Simulation summary

r2SCAN molecular dynamics run on silicon carbide (SiC) (space group P63mc), Si knock-on, 4H polytype, on one of the polytype's inequivalent sites, bonded to 4 C, 192-atom cell at 0 K, kicked along [0.83 -1 0.17 -0.06], 51° from pointing at a bonded neighbour, on a line that passes 0.6 Å from the C atom 3.6 Å ahead finished: max. KE of any other atom (E_PKA = 35.7 eV) = 5.2 eV, max. KE of any other atom (E_PKA = 42.8 eV) = 8.4 eV, max. KE of any other atom (E_PKA = 46.9 eV) = 10.4 eV, max. KE of any other atom (E_PKA = 51.4 eV) = 12.9 eV